{"compound": "added nitrogen atom in amorphous MoN", "system": "strongest binding site in one cell, Mo neighbor distances 1.92/1.93/2.26 Å", "method": "r2SCAN", "remark": "a most stable site has a host atom moved to another place, and a lower one may have been missed; a learned potential made the glass", "lowest of the three local vibrational mode (LVM) frequencies of N in the frozen host [cm-1]": 306, "middle of the three N normal-mode frequencies in a rigid host [cm-1]": 527, "vibrational frequency ν_max of N (highest of 3 modes, fixed host) [cm-1]": 619}
{"compound": "subsurface interstitial N under the stepped Ir(211) surface", "system": "1.4 N atoms/nm², most stable site up to 2.15 Å deep", "method": "rev-vdW-DF2", "smallest of the three nitrogen vibration frequencies in the rigid-lattice approximation [cm-1]": 449, "second lowest of the three N normal-mode frequencies in a rigid host [cm-1]": 481, "vibrational wavenumber of N in the frozen host (highest of its three modes) [cm-1]": 809}
{"compound": "interstitial nitrogen just below the Al/Sc-terminated (111) surface of Al3Sc", "system": "areal nitrogen concentration 1.1 nm⁻², lowest-energy configuration with the atom in the first 2.15 Å below the surface", "method": "rev-vdW-DF2", "smallest of the three nitrogen vibration frequencies in the rigid-lattice approximation [cm-1]": 350, "second lowest of the three N normal-mode frequencies in a rigid host [cm-1]": 384, "vibrational wavenumber of N in the frozen host (highest of its three modes) [cm-1]": 524}
{"compound": "interstitial N in the Ru(0001) subsurface", "system": "least strongly bound atom of the N adlayer (10.5 nm⁻², 6 per cell), lowest-energy site at a depth of 2.15 to 4.3 Å, other adatoms remaining on the surface", "method": "rev-vdW-DF2", "smallest of the three nitrogen vibration frequencies in the rigid-lattice approximation [cm-1]": 449, "second lowest of the three N normal-mode frequencies in a rigid host [cm-1]": 501, "vibrational wavenumber of N in the frozen host (highest of its three modes) [cm-1]": 511}
{"compound": "interstitial N in the subsurface of Si-terminated C54-TiSi2(111)", "system": "axes a < b < c, the most weakly bound atom of an adsorbed layer of 4.4 N atoms/nm² (3 per cell), with the others left on the surface, most stable site up to 2.15 Å deep", "method": "rev-vdW-DF2", "remark": "the clean surface is partly reconstructed", "smallest of the three nitrogen vibration frequencies in the rigid-lattice approximation [cm-1]": 321, "second lowest of the three N normal-mode frequencies in a rigid host [cm-1]": 488, "vibrational wavenumber of N in the frozen host (highest of its three modes) [cm-1]": 673}
{"compound": "subsurface interstitial N under the Si-terminated IrSi(011) surface", "system": "axes b < a < c, 1.3 N atoms/nm², most stable site up to 2.15 Å deep", "method": "rev-vdW-DF2", "smallest of the three nitrogen vibration frequencies in the rigid-lattice approximation [cm-1]": 502, "second lowest of the three N normal-mode frequencies in a rigid host [cm-1]": 602, "vibrational wavenumber of N in the frozen host (highest of its three modes) [cm-1]": 758}
{"compound": "N(ads) on the (Ni,Si)-terminated (111) face of NiSi", "system": "axes b < a < c, the most weakly bound atom of an adsorbed layer of 10.4 N atoms/nm² (8 per cell), with the others left on the surface, most stable site", "method": "rev-vdW-DF2", "smallest of the three nitrogen vibration frequencies in the rigid-lattice approximation [cm-1]": 472, "second lowest of the three N normal-mode frequencies in a rigid host [cm-1]": 582, "vibrational wavenumber of N in the frozen host (highest of its three modes) [cm-1]": 754}
{"compound": "the transition state for diffusion of N into the Si-terminated tetragonal MoSi2(112) surface", "system": "1.2 N atoms/nm², between its most stable site up to 2.15 Å deep and that 2.15 to 4.3 Å deep", "method": "rev-vdW-DF2", "N vibrational frequency (lower of two transverse modes, frozen lattice) [cm-1]": 578, "frequency ν of the stiffer of the two N vibrations perpendicular to the diffusion path, host held fixed [cm-1]": 611}
{"compound": "an extra N atom in amorphous Ta36Si14N50", "system": "in one cell, at the most stable site, with nearby atoms Si 1.76, Ta 2.03, Ta 2.10, Ta 2.25 Å away", "method": "r2SCAN", "remark": "a learned potential made the glass", "lowest of the three local vibrational mode (LVM) frequencies of N in the frozen host [cm-1]": 402, "middle of the three N normal-mode frequencies in a rigid host [cm-1]": 577, "vibrational frequency ν_max of N (highest of 3 modes, fixed host) [cm-1]": 736}
{"compound": "adatom of nitrogen on the (110)-oriented molybdenum surface", "system": "weakest-bound of 6 N_ads per cell (10.7 nm⁻²), lowest-energy site, the rest coadsorbed", "method": "rev-vdW-DF2", "smallest of the three nitrogen vibration frequencies in the rigid-lattice approximation [cm-1]": 324, "second lowest of the three N normal-mode frequencies in a rigid host [cm-1]": 533, "vibrational wavenumber of N in the frozen host (highest of its three modes) [cm-1]": 870}
{"compound": "subsurface interstitial N under the Si-terminated ZrSi2(021) surface", "system": "axes c < a < b, 1.6 N atoms/nm², most stable site up to 2.58 Å deep", "method": "rev-vdW-DF2", "remark": "a host atom moved far off its site", "smallest of the three nitrogen vibration frequencies in the rigid-lattice approximation [cm-1]": 238, "second lowest of the three N normal-mode frequencies in a rigid host [cm-1]": 316, "vibrational wavenumber of N in the frozen host (highest of its three modes) [cm-1]": 610}
{"compound": "added nitrogen atom in amorphous WN", "system": "most stable site in one supercell, with W atoms at 1.99, 1.99, 2.07 and 2.23 Å", "method": "r2SCAN", "remark": "a learned potential made the glass", "lowest of the three local vibrational mode (LVM) frequencies of N in the frozen host [cm-1]": 394, "middle of the three N normal-mode frequencies in a rigid host [cm-1]": 594, "vibrational frequency ν_max of N (highest of 3 modes, fixed host) [cm-1]": 715}
{"compound": "transition state for diffusion of N into the Al-terminated θ-CuAl2(001) surface", "system": "N coverage 9.6 nm⁻² (7 per cell), least strongly bound atom between its lowest-energy surface and subsurface (depth ≤ 2.15 Å) sites, others stay on the surface", "method": "rev-vdW-DF2", "remark": "the layer reconstructs the surface, and other reconstructions may be lower; a whole plane shifted sideways, so it may depend on the slab's size", "N vibrational frequency (lower of two transverse modes, frozen lattice) [cm-1]": 307, "frequency ν of the stiffer of the two N vibrations perpendicular to the diffusion path, host held fixed [cm-1]": 664}
{"compound": "interstitial N in the W(110) subsurface", "system": "N coverage 5.3 atoms/nm² (3 per cell), most weakly bound atom at its most stable subsurface site within 2.15 Å of the surface, the rest staying adsorbed", "method": "rev-vdW-DF2", "smallest of the three nitrogen vibration frequencies in the rigid-lattice approximation [cm-1]": 328, "second lowest of the three N normal-mode frequencies in a rigid host [cm-1]": 362, "vibrational wavenumber of N in the frozen host (highest of its three modes) [cm-1]": 773}
{"compound": "TS geometry for migration of atomic nitrogen into Cu(111)", "system": "θ_N = 2.0 atoms/nm², between the lowest surface minimum and the lowest subsurface minimum at depth ≤ 2.15 Å", "method": "rev-vdW-DF2", "N vibrational frequency (lower of two transverse modes, frozen lattice) [cm-1]": 604, "frequency ν of the stiffer of the two N vibrations perpendicular to the diffusion path, host held fixed [cm-1]": 672}
{"compound": "an extra N atom in amorphous Ti37Al27C36", "system": "in one cell, at the most stable site, with nearby atoms Al 1.93, Ti 2.08, Ti 2.10, Ti 2.17, Ti 2.24, Ti 2.25 Å away", "method": "r2SCAN", "remark": "a learned potential made the glass", "lowest of the three local vibrational mode (LVM) frequencies of N in the frozen host [cm-1]": 408, "middle of the three N normal-mode frequencies in a rigid host [cm-1]": 498, "vibrational frequency ν_max of N (highest of 3 modes, fixed host) [cm-1]": 561}